Experimentally, SrAl4O7 (C2/c) has an optical gap of 5.11 eV (powder, doped with 15% Dy3+, combustion synthesis, UV absorption). We ran HSE06 on SrAl4O7 (C2/c) and found that its calculated least direct gap is 5.55 eV and its calculated band gap with spin-orbit coupling is 5.55 eV. When ZnHfN2 (Pna21) is calculated with HSE06, the calculated least direct gap is 4.30 eV and the calculated band gap with spin-orbit coupling is 3.69 eV.